Formula  Space group  Case  Method  Remark  Average DOS within approximately ±0.4 eV of the Fermi level [states/eV per atom]
Mg4NiPtS8  C2/m  -0.8% uniaxial strain along [100]  LDA  doubtful: the average over energy may be far from the value at the Fermi level itself, and can even change the other way  0.405